Calculated properties

We ran ωB97M-V//ωB97X-D3(BJ) on the SiCl<sub>3</sub>⁻ + ZrCl<sub>3</sub> fragmentation channel of gas-phase Zr(SiCl<sub>3</sub>)Cl<sub>3</sub>⁻ (remark: not checked against measurements) and found that its dissociation energy at 0 K is 1.91 eV.
We ran HSE06 + Boltzmann transport with a constant mean free path on L12 TiRh<sub>3</sub> (cell and coordinates from the r²SCAN meta-GGA) (remark: the same calculation in r2SCAN missed its lab check) and found that its apparent carrier density from the size of the mean Hall coefficient at 295 K is 3.72 ×10²² cm⁻³ and its Hall mobility at 295 K per nm of mean free path is 2.14 cm²/(V s).
When an O vacancy in amorphous In-Ga-Zn oxide (In:Ga:Zn = 4:2:3) (168-atom sample no. 3, Fermi level at the conduction band minimum, against ½O2) is calculated with r²SCAN (remark: a learned potential made the glass; not checked against measurements), the formation energy at the most stable site (charge 0) is 2.57 eV.
We ran HSE06 ΔSCF on r2SCAN geometries on a Zn atom (neighbours O at 2.04, 2.04, 2.07 and 2.08 Å; H at 1.68 Å; nearest metal Zn at 2.72 Å; 1.68 Å from the defect) at interstitial H (charge -1; as H on metal; nearest metals Zn at 1.7 Å, Zn at 1.7 Å, Zn at 2.6 Å, In at 3.0 Å and Zn at 3.1 Å) in amorphous indium-zinc oxide (1:3 In:Zn) (remark: not checked against measurements; a learned potential made the glass; usually not the lowest form at this charge; includes a lasting rearrangement of the glass; without the cell's charged background, about 0.2 eV higher per unit of positive charge) and found that its core-level Zn 2p binding-energy shift (relative to its element's mean in the defect-free film) is -0.30 eV.
We ran rev-vdW-DF2//r2SCAN+rVV10 on the reaction O-H* + SiH3(NiPr2) → O-SiH2(NiPr2)* + H2 (first ligand exchange) on amorphous SiO<sub>2</sub> with 4.1 × 10¹⁴ OH groups/cm² (1.45 nm² supercell) (remark: not checked against measurements; includes a rearrangement after desorption; one patch of a glass that a learned potential made) and found that its desorption energy of the gaseous product is -0.24 eV.
When a Mg substitutional on C in 4H-SiC (4H polytype, Mg displaced from the quasi-cubic C site into a vacancy-interstitial-like configuration, q = +4) is calculated with PBEsol (remark: from a small supercell, whose images affect the defect strongly; rough, as an atom is too loosely held to be harmonic), the on-site force constant of Mg (softest direction) is 2.1 eV/Å², the on-site force constant of Mg (intermediate direction) is 6.5 eV/Å² and the on-site force constant of Mg (stiffest direction) is 16.4 eV/Å².
We ran r2SCAN on r2SCAN+rVV10 geometries on the reaction Ti-O + NH3 → Ti-NH2 + H-O of one molecule with one Ti-O bond in amorphous TiO2 (at one 2.02 Å bond picked as typical, with the attacked Ti bonded to 6 O, and the leaving O to 3 Ti at angles of 109° and 129° to the bond) (remark: barely checked against measurements; a learned potential made the glass; other bonds change too; probably about 0.2 eV too low, to judge by coupled cluster on molecules; the search is unsure in glasses with a metal; the attacked bond doesn't fully break) and found that its transition-state energy (relative to the free gas and the empty glass) is 2.74 eV and its activation barrier (from the molecule's lowest state beside the bond) is 0.93 eV.
We ran PBEsol (partly with r2SCAN force constants) + T-matrix and Boltzmann transport on a B substitutional on Sb in zinc blende GaSb (charge state -2, free-carrier scattering neglected, defect concentration 1 × 10²⁰ cm⁻³) (remark: the same calculation in r2SCAN missed its lab check on dopants that give free carriers; the defect's scattering is probably a little low; the host's gap nearly or wholly closes in this functional) and found that its reduction of the lattice thermal conductivity at 300 K is 37 % and its added thermal resistivity at 300 K is 20 m K/kW.